First-principles data

formula, system, method, remark, ⁶⁷Zn C_Q [MHz]
amorphous InGaZnO4 (cooled at 270 K/ps), "Zn atom (bonded to 4 O; 3.91 Å from the defect) at an O vacancy holding one H (charge -1; as H on metal; the missing O was bonded to 1 In, 1 Ga and 2 Zn; nearest metals Zn at 1.8 Å, In at 2.0 Å, Ga at 2.2 Å, Zn at 2.3 Å and In at 3.4 Å)", HSE06 on r2SCAN geometries, "such values missed their lab check; a learned potential made the glass; it may ionize in a larger cell; metals trap two of the electrons, and in HSE06 such forms are almost never as stable as charge +1; includes a lasting rearrangement of the glass", 14.9